First-principles data

PBEsol predicts that Sr2Sb2O2S3 (C2/m) has a volume of 21.3 Å³ per atom.